Computed values

At the PBEsol level, AlGa₂In₂Sb₅(100) surface (I-4m2, no. 119) (8.9 Å thin film) shows a surface energy of 0.5 J/m2.